First-principles data

optB88-vdW//rev-vdW-DF2 gives dissociation of adsorbed SiClF2 into adsorbed SiClF and an adsorbed F atom on Si-terminated IrSi(011) (axes b < a < c) (remark: the same calculation in rev-vdW-DF2 missed its lab check) an intrinsic activation energy of the surface step, from the adsorbed reactant of 0.30 eV. r2SCAN+rVV10//rev-vdW-DF2 gives cyclopentadiene dehydrogenation (C5H6* → C5H5* + H*) on Co/Si-terminated CoSi2(110) (remark: the same calculation in rev-vdW-DF2 missed its lab check) an intrinsic activation energy of the surface step, from the adsorbed reactant of 0.87 eV and an E_TS relative to the gas-phase reactant of -1.03 eV. r2SCAN+rVV10//rev-vdW-DF2 gives Al(CH3)Br* → Al(CH3)* + Br* on Mo(111) (remark: the same calculation in rev-vdW-DF2 missed its lab check) an intrinsic activation energy of the surface step, from the adsorbed reactant of 0.16 eV. RPBE//rev-vdW-DF2 predicts that the reaction SiHI* → SiI* + H* on Si-terminated Mo5Si3(110) has an intrinsic activation energy of the surface step, from the adsorbed reactant of 0.33 eV. r2SCAN+rVV10//rev-vdW-DF2 gives CF3* → CF2* + F* on W(110) (remark: the same calculation in rev-vdW-DF2 missed its lab check; further bonds break past the saddle) an intrinsic activation energy of the surface step, from the adsorbed reactant of 0.07 eV. optB88-vdW//rev-vdW-DF2 gives H transfer from adsorbed Hacac to the Ru(10-11) surface to form adsorbed acetylacetonate (Hacac: acetylacetone (enol), acac: acetylacetonate) (remark: the same calculation in rev-vdW-DF2 missed its lab check) an intrinsic activation energy of the surface step, from the adsorbed reactant of 0.70 eV and an E_TS relative to the gas-phase reactant of -1.38 eV. r2SCAN+rVV10//rev-vdW-DF2 gives the elementary step TaH3* + * → TaH2* + H* on TaSi2(10-12) with Si termination (remark: the same calculation in rev-vdW-DF2 missed its lab check; the surface itself rearranges) an intrinsic activation energy of the surface step, from the adsorbed reactant of 0.35 eV. optB88-vdW//rev-vdW-DF2 gives the reaction CFO* → CF* + O* on Rh(211) (remark: the same calculation in rev-vdW-DF2 missed its lab check) an intrinsic activation energy of the surface step, from the adsorbed reactant of 1.28 eV. optB88-vdW//rev-vdW-DF2 gives the reaction Hf(HI)N* → HfN* + HI* on Hf/N-terminated HfN(100) (remark: the same calculation in rev-vdW-DF2 missed its lab check; the program warned about an electronic state; freeing the products takes more than this barrier; the saddle is mainly another motion than the bond's breaking; a reactant or product has no intact minimum) an intrinsic activation energy of the surface step, from the adsorbed reactant of 0.25 eV. r2SCAN+rVV10//rev-vdW-DF2 gives loss of one Cl atom from adsorbed SiCl2F to the surface, forming SiClF* and Cl*, on Si-terminated MoSi2(112) in the tetragonal phase (remark: the same calculation in rev-vdW-DF2 missed its lab check; the saddle has no imaginary mode on a rigid slab) an intrinsic activation energy of the surface step, from the adsorbed reactant of 0.20 eV. optB88-vdW//rev-vdW-DF2 predicts that the reaction SiFN(CH3)2* → N(CH3)2* + SiF* on Si-terminated NiSi2(111) (remark: the same calculation in rev-vdW-DF2 missed its lab check) has an intrinsic activation energy of the surface step, from the adsorbed reactant of 0.49 eV. optB88-vdW//rev-vdW-DF2 gives the surface reaction CH3C_ads → CH3_ads + C_ads at the Ni/Si-terminated (111) surface of NiSi (remark: the same calculation in rev-vdW-DF2 missed its lab check) an intrinsic activation energy of the surface step, from the adsorbed reactant of 2.17 eV. optB88-vdW//rev-vdW-DF2 gives the surface reaction BO(ads) → B(ads) + O(ads) on Al-terminated θ-CuAl2(001) (remark: the same calculation in rev-vdW-DF2 missed its lab check) an intrinsic activation energy of the surface step, from the adsorbed reactant of 0.77 eV. RPBE//rev-vdW-DF2 gives the reaction SiCl2OCH3* → SiClOCH3* + Cl* on Si-terminated NbSi2(10-12) (remark: the surface itself rearranges) an intrinsic activation energy of the surface step, from the adsorbed reactant of 0.75 eV. rev-vdW-DF2 gives the C6* ring-to-chain transformation on the (111) surface of iridium (chain-C6: a chain of bare carbon atoms, ring-C6: a ring of bare carbon atoms) (remark: this method missed its lab check) an intrinsic activation energy of the surface step, from the adsorbed reactant of 1.45 eV. RPBE//rev-vdW-DF2 gives cyclo[CCHCHCHCH]* isomerization to CHCHCHCHC* over Si-terminated PtSi(011) (indexed with b < a < c) an intrinsic activation energy of the surface step, from the adsorbed reactant of 2.14 eV. RPBE//rev-vdW-DF2 gives the detachment of a C atom from a C6* chain to give CCCCC* + C* on RuAl(100) with Al termination (chain-C6: a chain of bare carbon atoms) an intrinsic activation energy of the surface step, from the adsorbed reactant of 2.04 eV. RPBE//rev-vdW-DF2 gives the reaction CH3CCHCCH3* → CH3CCH* + CH3C* on Al/Ni-terminated NiAl(110) an intrinsic activation energy of the surface step, from the adsorbed reactant of 0.70 eV. rev-vdW-DF2 gives the reaction Ti(CH3CH(CH3)O)4(NH)* → Ti(CH3CH(CH3)O)4* + NH* on N/Ti-terminated TiN(100) (remark: this method missed its lab check; the barrier may be too low, as DFT didn't follow the whole path) an intrinsic activation energy of the surface step, from the adsorbed reactant of 1.66 eV. rev-vdW-DF2 gives the elementary step MoO2Cl* + * → MoOCl* + O* on Mo3Si(110) with Si termination (remark: this method missed its lab check; the barrier may be far too high, as the path may not begin at the reactant's lowest pose) an intrinsic activation energy of the surface step, from the adsorbed reactant of 0.81 eV. r2SCAN+rVV10//rev-vdW-DF2 gives the formation of Ta(HF)(NH)F3* from Ta(NH2)F4* on the N-terminated (10-11) facet of ε-phase TaN (remark: the same calculation in rev-vdW-DF2 missed its lab check) an intrinsic activation energy of the surface step, from the adsorbed reactant of 1.66 eV. r2SCAN+rVV10//rev-vdW-DF2 gives the elementary step *HCl → *Cl + *H on Co(0001) (remark: the same calculation in rev-vdW-DF2 missed its lab check; the path may rise further; only an estimate, as no saddle converged) an intrinsic activation energy of the surface step, from the adsorbed reactant of 0.11 eV and an E_TS relative to the gas-phase reactant of -0.18 eV. RPBE//rev-vdW-DF2 predicts that SiH3N(CH3)2(ads) → SiH2N(CH3)2(ads) + H(ads) on HfSi(210) (Si termination, b < c < a setting) has an intrinsic activation energy of the surface step, from the adsorbed reactant of 0.12 eV and an E_TS relative to the gas-phase reactant of -0.49 eV. r2SCAN+rVV10//rev-vdW-DF2 predicts that *CH3C(C)CH → *CH3CC + *CH on the Al-terminated (110) facet of Al3Ti (remark: the same calculation in rev-vdW-DF2 missed its lab check) has an intrinsic activation energy of the surface step, from the adsorbed reactant of 1.45 eV. r2SCAN+rVV10//rev-vdW-DF2 gives the reaction SiN* → N* + Si* on Ru/Si-terminated CsCl-type RuSi(110) (remark: the same calculation in rev-vdW-DF2 missed its lab check; the saddle has no imaginary mode on a rigid slab) an intrinsic activation energy of the surface step, from the adsorbed reactant of 1.29 eV. r2SCAN+rVV10//rev-vdW-DF2 predicts that the reaction Sc(Me-amd)Cp2* → Sc(cyclo[CCHCHCHCH])(Me-amd)(Cp)* + H* on Al/Sc-terminated Al3Sc(111) (Me-amd: N,N'-dimethylacetamidinate) (remark: the same calculation in rev-vdW-DF2 missed its lab check; a lower path, on which other bonds change too, may exist) has an intrinsic activation energy of the surface step, from the adsorbed reactant of 1.18 eV and an E_TS relative to the gas-phase reactant of -0.12 eV. optB88-vdW//rev-vdW-DF2 gives Ti(CH3)Cl(ads) → TiCl(ads) + CH3(ads) on γ-TiAl(110) with Al termination (remark: the same calculation in rev-vdW-DF2 missed its lab check) an intrinsic activation energy of the surface step, from the adsorbed reactant of 1.05 eV. rev-vdW-DF2 predicts that breakdown of COH already adsorbed on nickel (111) into OH* and adsorbed C (remark: this method missed its lab check) has an intrinsic activation energy of the surface step, from the adsorbed reactant of 1.79 eV. RPBE//rev-vdW-DF2 gives the reaction AlH2Br* → AlHBr* + H* on Al-terminated Al3Ta(110) (remark: the top lies below the separated reactants or products) an intrinsic activation energy of the surface step, from the adsorbed reactant of 0.54 eV and an E_TS relative to the gas-phase reactant of -1.12 eV.